Task: estimate the SevenNet-l3i5 (machine-learned potential) result for Al substituting for Si (AlSi) in IrPtSi₄ (space group Fddd) (site fraction 1/16) (remark: doubtful: it relaxed to a cell whose proportions differ from the given one's by over 8%).
Answer: substitution energy -0.82 eV

Q: What does HSE06 give for the (101̄0) MnNi₅ surface (space group P6̄2m) (t_film = 3.7 Å)?
A: The work function is 4.22 eV.

Q: What does mTASK give for LiMnSb (space group P4/nmm)?
A: The computed widest gap near the Fermi level is 1.587 eV and the computed gap between filled and empty levels is 1.587 eV.

Q: What does HSE06 give for the (010) surface of Sr2Ag2In (space group C2/c) (9.1 Å film)?
A: The work function is 2.92 eV.

Q: What does PBEsol give for ScRhNi₄ (space group F4̄3m)?
A: The density of states within about 0.4 eV of the Fermi level is 1.563 states/eV per atom, the spin polarisation near the Fermi level is -23.80 % and the largest spin moment on one atom is 0.357 μB.

Task: estimate the PBEsol result for a thin (100)-oriented layer of Au₂Cu₈Ge (approximately 13 Å thick, indexed in the ordered unit cell, with Hg on the outermost Au sites).
Answer: density of states within about 0.2 eV of the Fermi level 0.371 states/eV per atom

Q: What does PBEsol give for Mg substituting for Au (MgAu) in K₄AuCuAs₂ (space group C2/m) (site fraction 1/4)?
A: The computed widest gap near the Fermi level is 0.885 eV and the computed gap between filled and empty levels is 0.000 eV.

Task: estimate the HSEsol result for the (112̄0) Y₂ScN₃ surface (space group P3̄m1) (t_film = 5.0 Å).
Answer: computed smallest direct gap 0.769 eV

Task: estimate the r²SCAN result for the (001) surface of Lu5Ir2 (space group C2/c) (3.5 Å film).
Answer: work function 2.74 eV

Q: What does r²SCAN give for Ti₂PtNiGe₂ (space group P4̄m2)?
A: The lattice constant a is 4.071 Å and the lattice constant c is 5.860 Å.

Q: What does SOGGA give for the (100) MnFe₃Co₂ surface (space group Cmmm) (t_film = 7.9 Å)?
A: The density of states within about 0.2 eV of the Fermi level is 1.021 states/eV per atom, the spin polarisation near the Fermi level is -31.27 % and the largest spin moment on one atom is 3.426 μB.

Q: What does PBEsol give for neutral interstitial H (Hᵢ) in Pd₁₄AuBi (space group P4/mmm) (32 atoms per supercell)?
A: The density of states within about 0.4 eV of the Fermi level is 1.300 states/eV per atom.

Q: What does r²SCAN give for the (10-10) surface of ZrNi3Zn2 (space group P-3m1) (7.2 Å film)?
A: The mean distance to the nearest neighbour is 2.414 Å, the distance between the film's outermost nuclei is 6.407 Å and the shortest distance between two atoms is 2.362 Å.

Task: estimate the rMS-RPBEl result for the (112̄0) CdZn₃Se₂Te₂ surface (space group P3m1) (t_film = 6.3 Å).
Answer: electron affinity 3.36 eV

Task: estimate the r²SCAN result for Cd substituting for In (CdIn) (next to 3 Bi, 6 In and 3 Sn) in In₃SnBi (space group C2/m) (site fraction 1/18) (remark: doubtful).
Answer: density of states within about 0.4 eV of the Fermi level 0.430 states/eV per atom

When Cu2CdGeS4 (Pmn21) is measured, the band gap is 2.0 eV (wurtz-stannite, 300 K, average or recommended value).
Q: What does HISS give for wurtzite-stannite Cu₂CdGeS₄?
A: The computed widest gap near the Fermi level is 2.217 eV and the computed gap between filled and empty levels is 2.217 eV.

Q: What does HSE06 give for neutral interstitial N (Nᵢ) in Ni₆In₂C (space group P4/mmm) (36 atoms per supercell) (remark: doubtful: the cell's symmetry or starting geometry may have kept it from a lower structure)?
A: The density of states within about 0.4 eV of the Fermi level is 0.379 states/eV per atom.

Q: What does rMS-RPBEl give for a neutral N vacancy defect (VN) (site 5 of 5) in Al₃B₂N₅ (space group R3m) (40 atoms per supercell)?
A: The net spin moment of the cell is 1.001 μB and the largest spin moment on one atom is 0.093 μB.

When Bi2Te2Se (R-3m) is measured, a = 4.28, c = 29.86 Å.
Q: What does r²SCAN+D3(BJ) give for tetradymite-type Bi2Te2Se (space group R-3m)?
A: The lattice constant a is 4.302 Å and the lattice constant c is 30.86 Å.

Task: estimate the PET-MAD-S 1.6 (machine-learned potential) result for CsK₂CdF₅ (space group Immm) (remark: without LO-TO splitting).
Answer: highest zone-center phonon frequency 461 cm-1

Task: estimate the r²SCAN result for the (100) RaI₄ surface (space group P1̄) (t_film = 17.4 Å).
Answer: computed band gap 1.84 eV

Task: estimate the PBEsol result for Sn substituting for Si (SnSi) in Sc₃SiC (space group Pm3̄m) (site fraction 1/7).
Answer: density of states within about 0.4 eV of the Fermi level 0.431 states/eV per atom

Task: estimate the PBEsol+SOC result for the (100) ErFe₂B₂ surface (space group I4/mmm) (t_film = 3.6 Å).
Answer: computed band gap 0.00 eV

Task: estimate the PBEsol result for Bi substituting for Ni (BiNi) in B2 NiAl (site fraction 1/16).
Answer: density of states within about 0.4 eV of the Fermi level 0.376 states/eV per atom